Formula, Symmetry, Method, Result
PtCaO3, "P6_322, hexagonal", r2SCAN, ΔE_f -1.71 eV/atom
C18H22Cl4N6O4Pt, "P-1, triclinic", r2SCAN+SOC, SOC-induced valence-band spin splitting 0.00 meV; coefficient α of the SOC-induced valence-band spin splitting 0.00 eV Å; SOC-induced conduction-band spin splitting 0.00 meV; spin-splitting coefficient α for conduction electrons 0.00 eV Å